First-principles data

formula, space group, system, experiment, functional, remark, surface energy γ [J m⁻²]
Al1 Co1 Ni1 (112̄0), P3m1, 3.9 Å film, -, DFT (PBEsol), -, 2.1
wurtzite AlP (112̄0), -, 9.7 Å film, -, DFT-LDA, -, 1.1
CaSr3, Pm-3m, "(111) surface, 6.8 Å film", -, DFT (PBE), -, 0.4
ordered W₀.₅Mo₀.₅N (100), Imm2, 8.6 Å film, -, DFT (PBEsol), doubtful: it includes the strain energy of another functional's geometry, 2.3
Co1 Cu1 Sn2 (112̄0), P3̄m1, 4.0 Å film, -, DFT-LDA, doubtful: it includes the strain energy of another functional's geometry, 1.5
Ta1 W1 (100), Cmmm, 8.1 Å film, -, DFT (PBE), -, 3.4
alpha-quartz BeF₂ (0001), -, 7.0 Å film, -, DFT (r2SCAN), -, 1.0
InCo, Pm-3m, "(110) surface, 4.3 Å film", -, DFT (PBEsol), -, 1.3
As2 Ca1 Co2 (101), I4/mmm, 11.2 Å film, -, DFT (PBE), -, 1.0
half-Heusler ZrCoBi (110), -, 8.8 Å film, -, DFT (r2SCAN), -, 1.6
PbSb2O6-type CaSb₂O₆ (112̄0), -, 10.6 Å film, -, MACE-MPA-0 (machine-learned potential), -, 1.3
α-quartz SiO2, P3221, "(0001) surface, 7.3 Å film", "SiO2 (quartz, P3121): mean surface energy 0.78 J/m² (powder)", DFT (r2SCAN), doubtful: it includes the strain energy of another functional's geometry, 2.6
3R-AgInO₂ (112̄0), -, 9.9 Å film, -, DFT (PBEsol), -, 0.9
Ca2 F6 Sr1 (101̄0), P3̄m1, 13.6 Å film, -, DFT (PBEsol), -, 0.7
As1 Cd1 (001), Pbca, 12.3 Å film, -, DFT (PBE), -, 0.3
Ag1 Cu1 In4 (100), I422, 10.2 Å film, -, PET-OMAD-S (machine-learned potential), -, 0.7